## C10H14INO3 in P-1
r²SCAN+rVV10 results
elastic constant (C11): 15.9 GPa
elastic constant (C12): 9.2 GPa
elastic constant (C13): 10.1 GPa
elastic constant (C22): 18.7 GPa
elastic constant (C23): 8.7 GPa
elastic constant (C33): 21.2 GPa

## PdCl3 in C2/c
HSE06 results
calculated least direct gap: 1.49 eV
calculated band gap with spin-orbit coupling: 1.34 eV

## Ra2MgTeO6 in Fm-3m
r²SCAN results
nearest neighbours (Te–O): 1.95 Å
nearest neighbours (Mg–O): 2.19 Å
nearest neighbours (Ra–O): 2.93 Å

## Ta4Nb3Pd in P4/mmm
r²SCAN results
unscreened plasma energy of free electrons: 5.75 eV
least unscreened plasma energy over polarisations: 4.59 eV
lowest plasmon: 13.65 eV
plasmonic quality −ε1/ε2 at 633 nm: 0.43
sunlight absorbed by an opaque piece: 33 %
daylight through a 10 nm film: 23 %

## NaMgNpBr6 in P-31c
r²SCAN+U results
other spins edge below the valence band top: 1.25 eV
other spins edge above the conduction band bottom: 0.85 eV

## Sr2CrZrO6 in I4/m
r²SCAN+U shifted to the HSE06 gap results
refractive index at long wavelengths: 2.17
electronic permittivity: 4.70
refractive index at 589 nm: 2.27
birefringence at long wavelengths: 0.142
birefringence at 589 nm: 0.221
onset of direct absorption at 1 per μm: 2.77 eV

## C12H11N3O7 in P-1
r²SCAN+rVV10 results
energy above hull: 479 meV/atom
cohesive energy: 4.81 eV/atom
density: 1.63 g/cm³

## NbMo2Te6 in C2/m
r²SCAN+rVV10 results
volume: 26.6 Å³/atom

## Ti4Ni3Cu in P2
r²SCAN results
resistivity times mean free path along worst axis: 22.7 ×10⁻¹⁶ Ω m²
spin polarisation of current: -11 %

## K4La3PrS8 in R-3m
HSE06 results
remark: 4f levels left out
calculated band gap: 3.38 eV

## YThPd6 in P4/mmm
r²SCAN results
formation energy: -0.95 eV/atom

## Y2SiS5 in P21/c
r²SCAN results
electron mass (along b): 1.0 m_e
electron mass (at 10° from a): 1.3 m_e
electron mass (at 10° from the normal to the ab plane): 1.9 m_e

## MnIr4Ga3 in Pmmm
r²SCAN results
sizes of spin moments (with spin-orbit coupling, Mn): 3.88 μB

## sodium tetrahydroxozincate(II) in P21/c
r²SCAN results
mean Bader basin volume (Na): 8.2 Å³
mean Bader basin volume (Zn): 11.2 Å³
mean Bader basin volume (O): 17.0 Å³
mean Bader basin volume (H): 2.3 Å³

## Ni2PtSe4 in Fd-3m
r²SCAN results
states at the Fermi level per eV per atom of its element (Ni 3d): 0.55
states at the Fermi level per eV per atom of its element (Pt 5d): 0.45
states at the Fermi level per eV per atom of its element (Se 4p): 0.38

## La3Ir2Ge3 in Cmcm
r²SCAN results
mean Bader basin volume (La): 22.7 Å³
mean Bader basin volume (Ir): 25.1 Å³
mean Bader basin volume (Ge): 22.1 Å³

## La3Cu2Al2 in Immm
r²SCAN results
states at the Fermi level: 0.70 per eV per atom

## C6H8Cl2O4Pb2 in P21/c
r²SCAN+rVV10 results
nearest neighbours (H–C): 1.09 Å
nearest neighbours (C–O): 1.27 Å
nearest neighbours (Pb–O): 2.62 Å
nearest neighbours (Pb–Cl): 2.98 Å

## Cs4Rb3KH8 in R-3m
r²SCAN+rVV10 results
distance to the next valence band: 0.05 eV

## TlAgRhF6 in P312
r²SCAN results
field gradient Vzz (Tl): -1.25 ×10²¹ V/m²
field gradient's asymmetry (Tl): 0.57
field gradient Vzz (Ag): 2.91 ×10²¹ V/m²
field gradient's asymmetry (Ag): 0.59
field gradient Vzz (Rh): -19.1 ×10²¹ V/m²
field gradient's asymmetry (Rh): 0.03

## Tl2CdMnCl6 in R-3
r²SCAN+U+rVV10 results
sizes of spin moments (with spin-orbit coupling, Mn): 4.46 μB

## copper aluminum disulfide in P-4m2
r²SCAN results
distance to the next valence band: 0.00 eV

## Na2BaNpCl8 in P2/m
r²SCAN+rVV10 results
sizes of spin moments (with spin-orbit coupling, Np): 2.72 μB
net spin moment (with spin-orbit coupling): 2.87 μB per formula unit

## CaIn4Ga2 in Cmmm
r²SCAN results
field gradient Vzz (Ca): 1.11 ×10²¹ V/m²
field gradient's asymmetry (Ca): 0.15
quadrupole coupling size (Ca): 1.09 MHz
highest NQR line (Ca): 0.234 MHz
field gradient Vzz (Ga): -2.15 ×10²¹ V/m²
field gradient's asymmetry (Ga): 0.08